Calculated properties

Formula & Space group & Case & Theory & Remark & Result \\
\hline
Au7Cu2 & P-62m & (10-10) surface, 20.0 Å film & r²SCAN+D3(BJ) & - & work function 5.1 eV \\
silicon (Si) & C2/m & (010)-oriented surface, H-capped slab of thickness 7.7 Å & HISS & - & conduction band minimum below the vacuum level 2.8 eV \\
CoPt2Rh12 & I4/m & - & PBEsol & - & electronic DOS in a window of about ±0.4 eV centered on the Fermi energy 1.409 states/eV per atom; spin polarization P close to the Fermi level 0.67 %; max. Γ phonon freq. (computed cell) 239.9 cm^-1; largest atomic spin magnetic moment 1.778 Bohr magnetons; mixing energy relative to PtRh$_{4}$ and CoRh$_{4}$ in the I4/m structure -0.302 meV atom⁻¹ \\
Ta2WVS8 & Pmm2 & substitutional P impurity at the S site (next to 1 Ta and 2 V), substituted fraction x = 1/16 & PBEsol & - & electronic DOS in a window of about ±0.4 eV centered on the Fermi energy 0.522 states/eV per atom; spin polarization P close to the Fermi level -1.02 %; net spin magnetisation per cell 2.208 Bohr magnetons; largest atomic spin magnetic moment 0.923 Bohr magnetons \\
Y$_{2}$Pd$_{3}$CuGa$_{4}$ & P$\bar{4}$m2 & - & SOGGA & - & electronic DOS in a window of about ±0.4 eV centered on the Fermi energy 0.563 states/eV per atom \\
SrCaU$_{2}$O$_{8}$ & P2/m & N at the O position (site 2 of 4), 1 of 16 replaced & PBEsol & - & net spin magnetisation per cell 1 Bohr magnetons; largest atomic spin magnetic moment 0.580 Bohr magnetons \\
SrZnSbF & P4/nmm & neutral Sr vacancy, 32-atom cell, from the pure elements & HSE06 & doubtful: it includes the strain energy of another functional's geometry & E$_{form}$ 3.9 eV \\
ZnMoF6 & R-3 & - & GAM & doubtful: it includes the strain energy of another functional's geometry & E$_{form}$ -2.4 eV atom⁻¹ \\
NaLiPo$_{2}$Se$_{2}$S$_{2}$ & F222 & - & PBEsol & - & calculated bandgap 0.0 eV \\
Li8Pb3 & C2/m & (110) surface, 4.0 Å film & HISS & doubtful: it includes the strain energy of another functional's geometry & surface energy per unit area 0.6 J m-2 \\
Ti$_{2}$CN & P3m1 & Hf at the Ti position (site 6 of 6), 1 of 24 replaced & vdW-DF3-opt2 & - & electronic DOS in a window of about ±0.4 eV centered on the Fermi energy 0.317 states/eV per atom \\
ZnAl$_{2}$SeTe$_{3}$ & P1 & neutral antisite Se on the Al sublattice (site 1 of 2), supercell size: 35 atoms & N12 & - & calculated largest spacing between adjacent energy levels near the Fermi level 0.724 eV; calculated E$_{LUMO}$ − E$_{HOMO}$ 0.182 eV \\
Sr$_{2}$CuCrO$_{3}$S & P4/nmm & (100)-oriented surface, 9.7 Å thick & PBEsol & - & conduction band minimum below the vacuum level 2.5 eV \\
MnCoPt$_{4}$Ni$_{8}$ & P$\bar{1}$ & - & PBEsol+DMFT & - & largest long-lived d-shell local moment in the paramagnetic state 3.697 Bohr magnetons; highest instantaneous on-site magnetic moment of the d electrons 3.838 Bohr magnetons \\
Cd$_{5}$Hg$_{3}$Se$_{6}$Te$_{2}$ & P1 & neutral vacancy on the Te sublattice (next to 2 Cd and 2 Hg), 32-atom host supercell, chemical potentials taken from the elemental phases & r²SCAN & - & E$_{form}$ 1.8 eV \\
InGa$_{2}$AlS$_{6}$ & C2/c & neutral antisite In on the Al sublattice, 40-atom host supercell, chemical potentials taken from the elemental phases & HSE06 & doubtful: it includes the strain energy of another functional's geometry & E$_{form}$ 1.3 eV \\
Te2As2S & P-1 & - & HISS & - & calculated direct gap E$_{g}$,dir 0.640 eV \\
ζ-niobia & - & vanadium at the Nb position, 1 of 8 replaced & mBEEF & doubtful: it includes the strain energy of another functional's geometry & ΔE$_{sub}$ 2.0 eV \\
Zn2GeSi2O8 & C2/m & Sb substituting for Si, 25% Sb & r²SCAN & - & a 12.33 Å; lattice constant b 2.889 Å; c lattice constant 9.518 Å; ⟨d$_{NN}$⟩ (dopant site, 6-fold coordination) 2.111 Å; volume change per atom 5.394 % \\
MgZn$_{7}$O$_{8}$ & R3m & Co at the Zn position (site 4 of 7), 1 of 21 replaced & HSE06 & doubtful & calculated largest spacing between adjacent energy levels near the Fermi level 2.090 eV \\
AgCu$_{2}$ & P3$_{1}$12 & (0001)-oriented surface, 13.0 Å thick & HSEsol & - & calculated bandgap 0.0 eV \\
Cu$_{3}$Co$_{2}$Pt$_{4}$ & C2/m & - & PBEsol & - & V/N 13 A^3/atom \\
MgNiO3 & Pnma & (100) surface, 5.1 Å film & HSE06 & doubtful: this k-mesh is coarse for a metal & VBM depth below vacuum 7.2 eV \\
ScSb$_{3}$Se$_{4}$Te$_{2}$ & Cm & two-dimensional crystal, 2-layer & r²SCAN+D3(BJ) & - & energy of cleavage 0.4 J m-2 \\